Relaxed structures from a DFT study of these cases:
- C on O's site with added H near the interface of amorphous HfO2 on amorphous InGaZn4O7
- C on O's site near the interface of amorphous HfO2 on amorphous InGaZn4O7

They can include metastable forms and reference structures, such as a clean host or a free molecule. Learned potentials proposed many of the starting structures, and made any amorphous part.

A periodic cell (CGa11Hf40In11O156Zn44), relaxed in r2SCAN:
263
Lattice="11 0 0 0 11 0 0 0 26.5684" pbc="T T T"
O 4.38 8.6 0.137
O 10.952 7.096 0.556
O 2.954 6.452 0.651
In 1.478 2.487 0.856
O 6.768 8.942 0.903
O 9.721 9.47 0.89
Zn 7.355 7.09 1.118
Zn 0.16 10.763 1.061
O 6.19 5.532 1.312
Zn 5.908 1.772 1.42
Zn 2.85 8.337 1.442
O 1.292 4.454 1.472
O 1.859 9.935 1.511
O 5.171 10.959 1.515
In 7.983 10.482 1.58
O 10.876 1.547 2.028
Zn 4.434 5.99 1.95
Zn 3.332 0.03 2.157
Zn 10.183 7.901 2.193
O 7.802 1.411 2.306
O 2.647 1.833 2.47
Zn 5.524 9.114 2.496
O 5.413 3.232 2.557
O 8.913 4.083 2.689
Zn 6.944 4.346 2.687
Ga 9.31 2.314 2.776
O 8.44 7.221 2.788
O 4.227 7.769 2.87
Zn 1.482 5.139 3.223
O 3.473 5.379 3.589
O 7.04 9.911 3.561
Zn 1.007 1.802 3.742
In 3.754 3.186 3.722
O 0.127 6.468 3.662
O 10.28 9.117 3.949
O 4.026 10.521 4.001
In 9.075 5.666 4.126
Zn 5.815 0.208 4.375
O 1.731 3.5 4.424
Zn 8.211 8.655 4.44
O 9.96 1.81 4.504
O 7.104 4.883 4.615
Ga 3.641 6.994 4.588
O 2.206 8.298 4.643
Zn 10.179 10.884 4.745
Ga 0.411 7.895 4.806
O 1.323 0.267 5.032
O 5.079 2.046 4.995
Ga 2.759 10.001 5.154
Zn 6.4 3.358 5.457
O 8.329 7.164 5.674
O 5.06 7.357 5.708
Zn 1.064 4.567 5.93
O 10.081 4.865 5.871
O 8.775 10.371 6.015
Zn 9.591 2.969 6.097
Zn 6.549 6.137 6.092
O 2.396 6.012 6.223
O 5.975 10.835 6.392
O 0.121 7.832 6.623
O 7.767 2.401 6.73
Zn 5.364 8.969 6.73
Ga 1.174 1.064 6.76
Zn 4.735 1.37 6.755
Ga 7.646 0.49 6.945
O 0.441 2.763 6.94
O 5.356 4.489 6.868
O 3.299 9.472 6.91
In 9.502 6.483 7.325
Zn 9.957 9.498 7.322
O 2.946 1.19 7.395
Zn 3.691 5.246 7.445
Zn 2.033 7.713 7.404
C 0.36 10.702 7.94
O 7.635 5.521 7.952
O 6.326 8.328 8.339
In 6.615 3.668 8.407
O 5.273 2.043 8.515
Ga 2.855 10.609 8.467
O 1.27 9.59 8.638
Zn 0.632 3.787 8.678
O 10.678 5.467 8.731
O 7.739 0.267 8.76
O 3.34 7.032 8.832
O 9.317 8.307 8.79
O 2.599 4.177 8.866
Zn 3.366 2.426 9.246
Ga 0.274 0.895 9.475
Zn 4.636 8.351 9.451
In 6.789 6.484 9.598
O 4.268 10.27 9.632
Zn 5.772 0.667 9.744
O 10.647 2.563 9.83
In 7.642 9.367 9.831
O 2.14 0.893 9.909
O 5.333 4.967 9.992
In 10.827 9.017 10.307
Zn 8.37 1.39 10.417
O 7.399 3.155 10.396
In 3.26 5.575 10.411
Ga 10.32 5.927 10.447
O 10.13 10.969 10.583
O 8.464 6.124 10.88
O 0.586 7.193 10.898
O 6.061 8.017 10.854
O 6.956 0.041 11.138
O 4.181 2.146 11.058
Zn 5.617 3.456 11.361
O 8.904 8.892 11.519
In 3.328 0.019 11.552
Zn 8.46 4.273 11.65
O 10.465 4.581 11.723
Zn 10.778 2.626 11.783
O 1.582 9.812 11.879
O 3.708 6.947 12.05
O 2.311 4.621 12.054
Zn 2.04 7.977 12.127
O 9.068 1.676 12.345
Zn 9.321 10.665 12.33
Zn 2.78 2.695 12.378
Zn 8.3 7.383 12.544
Ga 5.163 7.984 12.582
O 4.734 9.782 12.583
O 1.049 1.842 12.967
Zn 6.38 10.833 12.979
Zn 0.585 5.432 13.097
O 5.153 4.06 13.168
O 6.548 7.056 13.416
O 3.718 0.968 13.466
O 8.185 4.151 13.573
Zn 3.491 5.143 13.602
O 1.374 7.132 13.73
Zn 1.031 10.881 13.663
O 6.544 1.656 13.829
Ga 8.271 2.323 13.916
O 9.549 6.676 13.878
O 10.204 9.99 13.901
Zn 6.483 5.123 13.989
Zn 10.735 8.136 14.331
O 7.172 9.619 14.299
O 2.952 3.24 14.38
O 10.931 4.275 14.64
Zn 4.074 10.287 14.604
Hf 4.801 2.266 14.692
O 4.521 8.229 14.697
O 2.174 9.739 14.845
Hf 1.144 2.701 14.983
O 9.326 1.549 15.215
Hf 9.274 5.274 15.34
O 3.098 5.78 15.421
Hf 2.573 7.736 15.385
Hf 8.751 10.34 15.406
Hf 6.515 7.871 15.531
O 0.989 0.867 15.597
O 7.263 5.92 15.621
O 4.751 0.709 16.024
O 5.095 3.795 16.041
O 0.645 7.935 16.137
O 8.474 8.359 16.126
O 8.184 3.77 16.225
O 7.53 0.48 16.559
O 10.262 10.002 16.647
O 1.843 3.325 16.806
Hf 1.32 10.286 16.861
O 5.363 6.58 17.009
O 5.869 9.117 17.011
Hf 3.381 4.665 17.119
O 9.807 6.028 17.122
O 2.91 8.786 17.15
Hf 8.729 2.087 17.24
Hf 6.594 4.73 17.381
Hf 10.122 8.025 17.483
Hf 5.833 0.086 17.671
O 1.942 0.705 18.084
O 10.245 3.521 18.065
Hf 4.457 7.932 18.185
O 10.147 1.034 18.307
O 7.233 2.879 18.338
O 2.96 6.247 18.323
Hf 0.902 2.311 18.516
O 4.875 4.285 18.501
O 0.381 9.362 18.64
O 7.676 5.827 18.743
O 8.763 8.665 18.926
O 7.477 0.292 19.019
O 4.707 9.89 18.965
O 5.078 1.498 19.209
O 2.299 3.809 19.223
Hf 9.561 5.12 19.188
O 0.244 6.809 19.296
Hf 9.338 10.611 19.576
O 5.617 7.424 19.829
Hf 4.175 3.236 20.085
Hf 1.817 5.671 20.094
Hf 7.193 1.993 20.329
Hf 7.648 7.686 20.293
O 8.639 3.638 20.384
Hf 1.066 8.786 20.396
O 0.618 1.998 20.517
O 2.726 7.566 20.634
O 2.382 10.321 20.579
Hf 4.343 10.974 20.563
O 10.931 4.667 20.745
O 8.968 1.122 20.855
O 8.961 6.399 20.944
O 5.881 3.419 21.112
O 10.857 10.344 21.053
O 3.321 1.676 21.185
O 3.557 4.998 21.197
O 8.329 9.514 21.289
O 6.147 0.518 21.438
Hf 10.001 2.741 21.572
Hf 4.676 7.364 21.671
Hf 1.57 0.73 21.849
O 4.697 9.435 21.886
O 10.938 7.971 22.061
O 6.696 7.971 22.16
O 1.388 5.923 22.318
Hf 10.195 5.89 22.48
O 5.728 5.873 22.647
O 7.833 2.526 22.669
Hf 6.578 10.027 22.714
O 1.711 3.225 22.95
Hf 9.875 9.857 22.855
O 10.825 1.143 22.953
Hf 6.524 4.059 22.982
O 1.605 9.709 23.004
Hf 2.931 4.654 23.142
O 10.283 3.933 23.21
O 8.259 5.474 23.443
O 3.557 7.284 23.365
Hf 1.526 7.695 23.462
O 4.606 3.466 23.632
O 8.269 10.874 23.561
O 2.361 0.974 23.785
O 8.826 8.252 23.785
Hf 7.096 7.066 24.1
O 5.71 0.579 24.235
Hf 0.519 2.457 24.499
O 10.946 6.708 24.478
O 6.038 8.874 24.503
Hf 7.742 1.493 24.657
O 10.761 9.666 24.749
Hf 4.052 1.867 24.856
Zn 9.121 4.133 24.906
O 2.447 5.663 24.853
O 7.17 3.564 24.978
Hf 1.827 10.416 25.002
O 9.529 2.081 25.114
O 5.588 6.097 25.258
O 2.13 8.397 25.286
Hf 3.902 7.148 25.469
O 2.381 2.901 25.584
O 10.966 4.098 25.74
Hf 9.844 8.081 25.65
O 3.648 0.01 25.773
O 8.184 6.981 25.912
O 0.808 0.863 26.054
Hf 5.548 10.167 26.064
O 7.278 0.368 26.315
Zn 5.901 4.383 26.275
O 5.1 2.586 26.377
Hf 1.088 5.621 26.408

A periodic cell (CGa11Hf40In11O156Zn44, charge -2), relaxed in r2SCAN:
263
Lattice="11 0 0 0 11 0 0 0 26.5684" pbc="T T T"
O 4.405 8.62 0.069
O 2.975 6.461 0.637
O 10.958 7.12 0.554
In 1.463 2.533 0.865
O 6.774 8.975 0.894
O 9.724 9.492 0.893
Zn 7.352 7.116 1.125
Zn 0.14 10.803 1.054
O 6.189 5.55 1.296
O 1.891 9.982 1.344
Zn 2.883 8.375 1.369
O 5.192 0.009 1.461
Zn 5.851 1.843 1.462
O 1.302 4.503 1.482
In 7.991 10.521 1.579
O 10.842 1.585 2.005
Zn 4.412 5.925 1.955
Zn 3.338 0.079 2.091
Zn 10.185 7.924 2.22
O 7.759 1.475 2.266
O 2.622 1.853 2.481
O 5.273 3.343 2.518
Zn 5.558 9.19 2.499
O 8.865 4.121 2.682
Zn 6.886 4.351 2.712
Ga 9.275 2.357 2.781
O 8.44 7.246 2.764
O 4.271 7.807 2.765
Zn 1.465 5.192 3.253
O 7.092 9.966 3.555
Zn 0.969 1.85 3.739
O 3.445 5.472 3.66
O 0.114 6.517 3.657
In 3.714 3.196 3.823
O 10.34 9.168 3.933
O 4.055 10.489 3.888
In 8.996 5.721 4.134
Zn 5.832 0.255 4.355
O 1.684 3.55 4.407
O 9.95 1.856 4.487
Ga 3.729 7.166 4.467
O 7.037 4.846 4.622
Zn 8.279 8.812 4.584
O 2.236 8.341 4.668
Ga 0.438 7.917 4.821
Zn 10.303 10.935 4.796
O 5.057 2.006 4.984
O 1.357 0.371 5.07
Ga 2.773 10.092 5.1
Zn 6.358 3.311 5.54
O 8.188 7.206 5.651
O 5.051 7.413 5.686
O 9.967 4.941 5.867
Zn 0.962 4.508 5.985
Zn 9.544 3.02 6.106
Zn 6.463 6.1 6.09
O 8.957 10.36 6.07
O 6.121 10.839 6.316
O 2.188 5.864 6.539
O 10.982 7.853 6.582
O 7.785 2.4 6.716
Zn 5.415 9.015 6.727
Zn 4.641 1.133 6.782
Ga 1.315 1.295 6.842
O 3.53 9.865 6.783
Ga 7.748 0.492 6.947
O 5.372 4.473 6.906
O 0.332 2.893 6.984
O 2.978 1.892 7.269
In 9.347 6.578 7.324
Zn 3.706 5.207 7.527
Zn 10.268 9.66 7.451
Zn 1.374 7.003 7.838
O 7.579 5.543 7.99
C 0.747 10.873 8
O 6.362 8.458 8.344
Ga 2.415 9.943 8.321
O 5.425 1.9 8.42
In 6.626 3.608 8.464
O 8.115 0.2 8.693
O 10.806 5.658 8.702
Zn 0.616 3.803 8.785
O 9.429 8.343 8.759
O 4.199 6.67 8.944
O 2.571 4.199 9.031
O 1.767 8.347 9.125
Zn 3.386 2.364 9.174
In 6.484 6.471 9.528
Zn 4.612 8.493 9.462
O 3.907 10.27 9.54
Ga 0.447 0.919 9.583
O 10.495 2.509 9.783
In 7.725 9.355 9.757
Zn 5.652 0.716 9.866
Zn 8.536 1.368 10.235
O 5.472 4.701 10.185
In 10.964 8.943 10.276
O 7.497 3.04 10.38
Ga 10.205 5.945 10.427
O 2.007 1.457 10.486
In 3.472 5.426 10.517
O 10.291 10.891 10.596
O 8.351 6.11 10.802
O 6.031 8.042 10.864
O 4.424 1.93 10.96
O 6.958 10.974 11.014
O 0.345 7.12 11.241
Zn 5.75 3.228 11.487
O 8.895 8.877 11.487
In 3.291 10.981 11.489
Zn 8.405 4.274 11.588
O 10.412 4.536 11.654
Zn 10.716 2.584 11.76
O 1.594 9.762 11.906
O 2.322 4.533 12.09
O 3.703 6.883 12.118
Zn 2.038 7.905 12.085
Zn 2.595 2.569 12.19
O 9.036 1.584 12.304
Zn 9.336 10.616 12.263
Zn 8.248 7.364 12.455
Ga 5.143 7.988 12.553
O 4.705 9.798 12.592
Zn 6.415 10.794 12.864
Zn 0.546 5.47 12.982
O 0.889 1.848 13.099
O 5.133 4.004 13.207
O 3.598 1.034 13.401
O 6.51 7.053 13.414
O 8.162 4.124 13.538
Zn 3.441 5.08 13.639
Zn 1.01 10.889 13.628
O 6.487 1.633 13.715
Ga 8.227 2.283 13.826
O 1.374 7.134 13.757
O 9.478 6.69 13.855
O 10.196 9.989 13.896
Zn 6.466 5.119 13.954
Zn 10.711 8.124 14.253
O 7.137 9.621 14.273
O 2.914 3.251 14.466
Hf 4.741 2.274 14.625
O 10.929 4.34 14.622
Zn 4.05 10.323 14.554
O 4.486 8.261 14.709
O 2.144 9.825 14.885
Hf 1.097 2.74 14.999
O 9.256 1.55 15.174
Hf 9.257 5.286 15.305
O 3.101 5.821 15.44
Hf 2.549 7.772 15.364
Hf 8.719 10.352 15.357
Hf 6.486 7.87 15.498
O 7.234 5.914 15.6
O 0.898 0.957 15.748
O 4.738 0.701 15.971
O 5.095 3.775 16.041
O 0.607 8.004 16.113
O 8.437 8.366 16.1
O 8.186 3.789 16.23
O 7.502 0.483 16.539
O 10.188 10.037 16.656
O 1.82 3.372 16.863
Hf 1.266 10.309 16.865
O 5.36 6.575 17.007
O 5.845 9.117 16.992
Hf 3.388 4.658 17.083
O 9.799 6.044 17.099
Hf 8.724 2.085 17.202
O 2.867 8.767 17.169
Hf 6.584 4.724 17.356
Hf 10.069 8.048 17.43
Hf 5.81 0.083 17.633
O 1.952 0.673 18.14
O 10.238 3.524 18.052
Hf 4.436 7.928 18.167
O 10.131 1.048 18.309
O 7.225 2.858 18.315
O 2.965 6.215 18.335
Hf 0.906 2.293 18.498
O 4.871 4.275 18.499
O 0.312 9.379 18.638
O 7.674 5.821 18.74
O 8.733 8.653 18.906
O 4.695 9.883 18.949
O 7.464 0.268 19
O 5.064 1.491 19.193
Hf 9.563 5.112 19.167
O 2.289 3.772 19.286
O 0.271 6.821 19.317
Hf 9.335 10.599 19.552
O 5.61 7.417 19.811
Hf 4.173 3.225 20.075
Hf 1.833 5.658 20.084
Hf 7.193 1.98 20.291
Hf 7.643 7.661 20.267
O 8.636 3.631 20.36
Hf 1.048 8.758 20.364
O 0.61 1.984 20.517
Hf 4.338 10.959 20.549
O 2.732 7.566 20.624
O 2.38 10.29 20.592
O 10.925 4.663 20.736
O 8.961 1.113 20.835
O 8.969 6.394 20.931
O 10.86 10.331 21.046
O 5.887 3.4 21.104
O 3.324 1.655 21.192
O 3.584 5.018 21.192
O 8.335 9.505 21.275
O 6.147 0.513 21.415
Hf 9.992 2.733 21.56
Hf 4.68 7.352 21.649
Hf 1.567 0.714 21.841
O 4.712 9.424 21.87
O 6.706 7.958 22.136
O 10.949 7.971 22.055
O 1.398 5.924 22.311
Hf 10.211 5.886 22.46
O 5.743 5.867 22.629
O 7.863 2.535 22.657
Hf 6.611 10.017 22.673
O 10.826 1.146 22.944
Hf 9.897 9.858 22.854
O 1.74 3.24 22.953
Hf 6.539 4.055 22.963
O 1.591 9.719 23.036
Hf 2.954 4.67 23.132
O 10.304 3.933 23.197
O 8.279 5.479 23.431
O 3.568 7.283 23.354
Hf 1.534 7.7 23.457
O 8.286 10.885 23.527
O 4.622 3.474 23.622
O 2.337 0.984 23.8
O 8.842 8.259 23.774
Hf 7.116 7.073 24.084
O 5.732 0.604 24.223
Hf 0.543 2.456 24.489
O 10.956 6.721 24.476
O 6.083 8.893 24.469
Hf 7.761 1.494 24.639
Hf 4.058 1.881 24.849
O 2.455 5.665 24.846
O 10.753 9.688 24.767
Zn 9.145 4.133 24.891
O 7.188 3.572 24.961
Hf 1.833 10.421 25.044
O 9.546 2.096 25.1
O 5.605 6.102 25.232
O 2.13 8.386 25.285
Hf 3.918 7.143 25.451
O 2.401 2.908 25.597
O 3.675 0.024 25.746
O 10.991 4.106 25.739
Hf 9.847 8.097 25.658
O 8.181 7.003 25.905
Hf 5.586 10.189 26.032
O 0.809 0.894 26.052
O 7.34 0.344 26.27
Zn 5.932 4.397 26.265
O 5.126 2.599 26.357
Hf 1.095 5.647 26.405

A periodic cell (CGa11Hf40In11O156Zn44, charge +4), relaxed in r2SCAN:
263
Lattice="11 0 0 0 11 0 0 0 26.5684" pbc="T T T"
O 4.321 8.524 0.172
O 10.936 7.079 0.614
In 1.519 2.439 0.771
O 2.816 6.395 0.799
O 6.734 8.837 0.95
O 9.672 9.46 0.914
Zn 0.146 10.719 0.962
Zn 7.381 7.007 1.101
Zn 5.885 1.684 1.331
O 6.232 5.458 1.338
O 1.133 4.359 1.37
Zn 2.783 8.34 1.438
In 7.904 10.415 1.593
O 5.147 10.868 1.561
O 1.772 9.906 1.695
O 10.886 1.454 1.959
Zn 4.532 5.994 1.966
Zn 10.22 8.018 2.179
Zn 3.315 10.997 2.155
O 7.739 1.266 2.468
O 2.601 1.841 2.483
O 8.96 3.871 2.518
Zn 5.473 9.043 2.531
O 5.455 3.109 2.551
Zn 7 4.184 2.608
Zn 1.811 5.578 2.59
Ga 9.319 2.108 2.75
O 8.606 7.042 2.791
O 4.169 7.69 2.9
Zn 0.987 1.521 3.617
O 3.479 5.242 3.561
O 7.031 9.742 3.622
In 3.793 3.093 3.721
O 0.407 6.15 3.847
In 9.327 5.368 3.893
O 4.016 10.563 4.019
O 10.293 8.912 4.098
Zn 8.211 8.374 4.251
Zn 5.854 0.184 4.355
O 10.012 1.601 4.483
O 7.328 4.83 4.499
Ga 3.622 6.943 4.638
O 2.207 8.271 4.659
Ga 0.479 7.729 4.907
O 5.137 2.087 5.031
O 1.9 3.009 5.006
Zn 10.147 10.69 4.97
Ga 2.735 9.972 5.124
O 1.299 0.206 5.165
Zn 6.567 3.323 5.399
Zn 1.171 4.848 5.406
O 5.132 7.41 5.6
O 10.209 4.521 5.744
Zn 6.586 6.156 5.762
O 8.317 7.175 5.862
Zn 9.63 2.688 6.104
O 2.68 5.904 6.082
Ga 1.554 1.719 6.286
O 8.772 10.29 6.303
O 5.967 10.89 6.385
O 0.301 7.105 6.606
Zn 5.27 9.027 6.629
O 7.797 2.368 6.737
Zn 4.77 1.432 6.779
O 5.742 4.612 6.767
O 3.36 9.655 6.867
Ga 7.614 0.515 7.021
O 0.284 9.58 7.138
Zn 3.98 5.021 7.17
In 9.68 5.982 7.233
Zn 8.191 8.642 7.167
O 0.051 1.94 7.327
O 2.918 1.401 7.496
Zn 1.815 6.741 7.856
C 10.672 9.782 8.07
O 6.405 8.483 8.196
O 8.07 5.268 8.263
Ga 2.915 10.664 8.306
O 5.246 2.267 8.471
In 6.757 3.703 8.458
O 2.938 4.626 8.72
O 7.604 0.341 8.837
O 8.93 7.874 8.846
O 0.102 5.808 8.941
Ga 0.436 1.492 9.075
O 3.203 7.415 9.065
Zn 3.342 2.777 9.208
O 1.381 10.872 9.241
Zn 4.692 8.546 9.422
In 7.103 6.631 9.549
O 4.215 10.485 9.618
Zn 5.687 0.912 9.745
O 1.472 2.646 9.992
O 5.642 5.12 9.961
Ga 10.135 6.994 10.034
In 7.498 9.59 10.005
Zn 0.958 4.511 10.147
O 10.197 0.957 10.338
In 3.69 5.808 10.361
O 7.459 3.241 10.497
Zn 8.27 1.478 10.621
O 0.507 7.947 10.733
In 0.071 9.978 10.738
O 6.116 8.12 10.778
O 4.13 2.161 10.984
O 8.665 6.368 11.038
O 6.779 0.264 11.204
Zn 5.696 3.518 11.414
O 9.069 9.288 11.374
O 10.618 4.311 11.622
Zn 8.674 4.459 11.589
In 3.526 0.126 11.656
O 2.385 4.776 11.695
Zn 10.678 2.36 11.906
Zn 2.06 8.043 11.986
O 1.775 10.042 11.996
O 3.806 7.064 12.105
Zn 2.628 2.849 12.197
O 8.972 1.637 12.556
Zn 8.444 7.648 12.604
O 4.857 9.859 12.623
Ga 5.247 8.085 12.672
Zn 8.953 10.711 12.71
O 1.109 1.819 13.016
Zn 6.275 0.153 13.108
O 5.12 4.236 13.104
Zn 0.295 5.519 13.064
O 6.707 7.239 13.443
O 3.818 1.001 13.54
O 8.244 4.263 13.5
Zn 3.394 5.266 13.501
O 1.431 7.125 13.568
Zn 6.545 5.236 13.84
O 9.665 6.696 13.815
Zn 1.09 10.971 13.828
O 6.519 1.918 13.944
O 7.58 9.977 13.948
O 10.355 9.986 13.893
Ga 8.281 2.482 14.121
O 2.902 3.367 14.197
Zn 10.844 8.165 14.344
O 10.886 4.29 14.641
Hf 4.738 2.406 14.731
O 4.62 8.281 14.693
Zn 4.104 10.344 14.722
O 2.21 9.764 14.899
Hf 1.154 2.766 14.985
O 9.409 1.543 15.286
Hf 9.243 5.308 15.33
Hf 2.58 7.739 15.331
O 3.136 5.819 15.422
Hf 8.878 10.322 15.503
O 7.221 5.864 15.606
O 1.077 0.949 15.71
Hf 6.48 7.784 15.655
O 8.438 8.373 16.043
O 4.768 0.793 16.059
O 8.182 3.691 16.099
O 5.028 3.877 16.084
O 0.692 7.664 16.08
O 7.586 0.416 16.595
O 10.458 9.854 16.64
O 1.899 3.381 16.776
Hf 1.454 10.315 16.949
O 5.374 6.613 17.037
O 5.893 9.144 17.036
O 9.714 5.991 17.13
O 2.965 8.777 17.089
Hf 3.365 4.765 17.172
Hf 8.771 2.074 17.258
Hf 6.581 4.684 17.388
Hf 10.294 7.925 17.553
Hf 5.838 0.116 17.685
O 10.221 3.48 18.065
O 2.032 0.733 18.179
Hf 4.455 7.965 18.217
O 10.167 0.941 18.288
O 7.239 2.891 18.305
O 2.978 6.328 18.441
Hf 0.919 2.315 18.491
O 4.871 4.331 18.523
O 0.661 9.182 18.624
O 7.632 5.825 18.742
O 8.856 8.635 18.923
O 7.44 0.302 19.05
O 4.67 9.928 18.967
O 5.111 1.525 19.243
O 2.269 3.849 19.204
Hf 9.521 5.108 19.186
O 0.16 6.659 19.2
Hf 9.267 10.612 19.608
O 5.577 7.433 19.87
Hf 4.156 3.259 20.085
Hf 1.754 5.646 20.16
Hf 7.634 7.671 20.267
Hf 7.153 2.001 20.35
O 8.603 3.619 20.399
O 0.572 2.002 20.471
Hf 1.107 8.855 20.504
Hf 4.352 0.005 20.591
O 2.396 10.36 20.671
O 10.877 4.66 20.779
O 8.927 1.123 20.88
O 8.902 6.364 20.947
O 2.625 7.508 20.86
O 10.803 10.333 21.031
O 5.859 3.447 21.114
O 3.312 1.717 21.154
O 3.464 4.893 21.29
O 8.282 9.497 21.284
O 6.137 0.519 21.483
Hf 9.977 2.736 21.554
Hf 4.662 7.343 21.732
Hf 1.555 0.82 21.853
O 4.705 9.414 21.881
O 10.91 7.868 22.049
O 6.699 7.916 22.176
O 1.329 5.782 22.411
Hf 10.111 5.864 22.497
O 7.76 2.488 22.711
O 5.676 5.859 22.737
Hf 6.583 9.968 22.696
O 1.558 2.986 22.841
Hf 9.891 9.821 22.876
O 10.785 1.053 22.989
Hf 6.447 4.024 22.999
O 1.435 9.615 22.975
O 10.198 3.876 23.229
Hf 2.777 4.427 23.179
Hf 1.536 7.6 23.429
O 8.204 5.429 23.466
O 3.58 7.358 23.46
O 4.534 3.383 23.62
O 8.252 10.813 23.592
O 2.521 0.788 23.693
O 8.839 8.184 23.787
Hf 7.059 7.032 24.124
O 5.662 0.535 24.284
Hf 0.336 2.417 24.509
O 10.94 6.668 24.529
O 6.062 8.858 24.529
Hf 7.674 1.44 24.637
Hf 4.028 1.765 24.836
O 10.699 9.688 24.812
Zn 8.983 4.117 24.919
O 2.428 5.599 24.867
Hf 1.794 10.351 24.927
O 7.068 3.502 25.006
O 9.436 2.014 25.192
O 5.549 6.083 25.339
O 2.056 8.348 25.297
O 2.265 2.89 25.408
Hf 3.835 7.068 25.503
Hf 9.829 8.056 25.646
O 10.813 4.091 25.702
O 3.585 10.947 25.846
O 8.19 6.928 25.917
O 0.821 0.829 26.012
Hf 5.487 10.098 26.078
Zn 5.804 4.326 26.283
Hf 0.949 5.585 26.293
O 7.157 0.389 26.393
O 4.921 2.579 26.424
